crystal	system	functional	remark	transition level below conduction band (+1/0) [eV]	transition level above valence band (+1/0) [eV]
single N-for-O substitution in an amorphous InGaZnO$_4$ model obtained by cooling at 3 K ps⁻¹	O position, pre-defect bond distances (Å): 1.85 (Ga), 1.97 (Zn), 2.14 (Zn), 2.21 (In)	r2SCAN meta-GGA	a learned potential made the glass; not checked against measurements, and a related check on crystals missed; a single hole may be bound too weakly; one site in one model; includes a lasting rearrangement of the glass	1.15	0.28